Calculated properties

Task: estimate the r2SCAN result for CdIn2HfO6 [P-6m2].
Answer: atomic volume 14 Å3/atom